Ga10Al6PSe13S2 [P3m1], far pair by LDA (remark: doubtful) -> calculated gap between filled and empty levels 0.000 eV
In7As2Sb5 [P1] by HSE (remark: doubtful: the step to a band edge, which was taken from another method's bands, may not hold here) -> calculated gap between filled and empty levels 0.144 eV
Ga4Al2N3P3 [R3] by r²SCAN -> calculated gap between filled and empty levels 0.000 eV
RaCd2As2 [P-3m1], Si substituting for As, 25% Si by GGA-PBEsol -> calculated gap between filled and empty levels 0.000 eV
In3As2Sb [P63mc], Sn substituting for As (site 1 of 2), 1 in 12 by r²SCAN -> calculated gap between filled and empty levels 0.000 eV
LiNbO3-type magnesium titanium trioxide [R3c], Fe replacing Mg, 1 in 8 by LDA+U -> calculated gap between filled and empty levels 2.312 eV
CaFeTeO6 [P312], neutral O self-interstitial, 27-atom cell by LDA -> calculated gap between filled and empty levels 0.000 eV
In3Ga4PAs6 [P1], neutral Ga vacancy (site 4 of 4), 28-atom cell by HSE -> calculated gap between filled and empty levels 0.000 eV
tetragonal perovskite strontium hafnium oxide, Mo replacing Sr, 1 in 8 by HSE (remark: doubtful: the cell's symmetry or starting geometry may have kept it from a lower structure) -> calculated gap between filled and empty levels 1.871 eV
Cd7Se6Te [R3m] by GGA-PBEsol -> calculated gap between filled and empty levels 0.000 eV
ordered InP0.25As0.75 [P2221], Si replacing As (site 3 of 3), 1 in 12 by SOGGA -> calculated gap between filled and empty levels 0.000 eV
Pb2SnSe2Te [P3m1], Bi substituting for Sn, 1 in 4 by LDA -> calculated gap between filled and empty levels 0.000 eV
Li2PbGeCl6 [R3], Ga replacing Ge, 1 in 4 by r2SCANh -> calculated gap between filled and empty levels 1.877 eV, net spin moment of the cell 1 μB, largest spin moment on one atom 0.368 μB
ordered InP0.625Sb0.375 [Pm], neutral P on the Sb site (site 2 of 3), 32-atom cell by HSE -> calculated gap between filled and empty levels 0.150 eV
Ba6Ni5O15 [R32], Fe substituting for Ni (site 3 of 3), 1 in 5 by HSE -> calculated gap between filled and empty levels 2.243 eV, net spin moment of the cell 4 μB, largest spin moment on one atom 1.947 μB
Sc3Cu [Pnma] by WC -> calculated gap between filled and empty levels 0.000 eV
YScN2 [Pmm2], neutral Sc on the Y site (site 3 of 4), 32-atom cell by GGA-PBEsol -> calculated gap between filled and empty levels 0.000 eV
In5GaPSb5 [Cm], Ge replacing In (site 1 of 5), 1 in 15 by HSE -> calculated gap between filled and empty levels 0.000 eV
Cd5B3O9F [Cm], neutral B vacancy (site 2 of 2), 36-atom cell by HSE -> calculated gap between filled and empty levels 2.310 eV, net spin moment of the cell 1 μB, largest spin moment on one atom 0.364 μB
NaAg2SbBr6 [R3], neutral interstitial Cu, 30-atom cell by r2SCAN+D3(BJ) -> calculated gap between filled and empty levels 0.972 eV
InAl2As3 [P3m1], neutral vacant Al site (site 4 of 4), 36-atom cell by HSE -> calculated gap between filled and empty levels 0.000 eV, largest spin moment on one atom 0.091 μB
zirconium pentatelluride [Cmcm], Co replacing Zr, 1 in 6 by HSE (remark: doubtful: the moment doesn't fit the electron count, so bands are partly filled on this k-mesh) -> calculated gap between filled and empty levels 0.000 eV, net spin moment of the cell 3.5 μB, largest spin moment on one atom 2.413 μB
TiSn4S5Se5 [P3m1], P replacing Se (site 3 of 5), 1 in 15 by r2SCAN+D3(BJ) -> calculated gap between filled and empty levels 0.000 eV
YAP (yttrium monoaluminate), Ti replacing Al, 1 in 8 by HISS -> calculated gap between filled and empty levels 4.169 eV, net spin moment of the cell 1 μB, largest spin moment on one atom 0.740 μB